DFT results

Q: What does r²SCAN+U+rVV10 give for Tl$_{16}$La$_{16}$RhTi$_{14}$VO$_{64}$ (P4mm)?
A: The formation energy is -2.92 eV atom⁻¹.

Task: estimate the r²SCAN+rVV10 result for Ruddlesden–Popper Ba$_3$Sn$_2$O$_7$.
Answer: theoretical density 6.89 g/cm3, formation energy with respect to competing phases -1 meV per atom and cohesive energy 5.44 eV atom⁻¹

Task: estimate the DFT (r2SCAN) result for the (20$\bar{2}$3) HfTaCN surface (P6$_3$mc).
Answer: surface formation energy 2.75 J/m2

Q: What does hybrid DFT (HSE06) give for ZnMoN$_2$ (P6$_3$/mmc)?
A: The calculated E$_{gap}$ is 0.97 eV.

Q: What does r²SCAN+rVV10 give for CaPbS$_2$ (I4$_1$/amd)?
A: The net magnetization is 0.00 μ_B/atom.

Q: What does DFT (r2SCAN) give for Ni$_4$CuGa$_3$ (Im$\bar{3}$m)?
A: The volume per atom is 11.6 Å³/atom.

Q: What does DFT (r2SCAN) give for HfZr3O8 (P-42m)?
A: The volume per atom is 11.2 Å³/atom.

Q: What does DFT (r2SCAN) give for the (103) LiMg$_6$Ni surface (I4/mmm) (spin-restricted)?
A: The electron work function is 3.22 eV.